First-principles data

r²SCAN run on BaO₆Ta₂ [Pbam] finished: vibrational free energy F_vib at T = 50 K = 63 meV atom⁻¹, vibrational free energy F_vib at T = 100 K = 61 meV atom⁻¹, vibrational free energy F_vib at T = 200 K = 50 meV atom⁻¹, vibrational free energy F_vib at T = 298 K = 31 meV atom⁻¹, vibrational free energy F_vib at T = 600 K = -65 meV atom⁻¹, vibrational free energy F_vib at T = 1000 K = -246 meV atom⁻¹
r²SCAN+U run on Cs₂F₄Mn [I4/mmm] finished: vibrational free energy F_vib at T = 50 K = 31 meV atom⁻¹, vibrational free energy F_vib at T = 100 K = 26 meV atom⁻¹, vibrational free energy F_vib at T = 200 K = 5 meV atom⁻¹, vibrational free energy F_vib at T = 298 K = -26 meV atom⁻¹, vibrational free energy F_vib at T = 600 K = -166 meV atom⁻¹, vibrational free energy F_vib at T = 1000 K = -410 meV atom⁻¹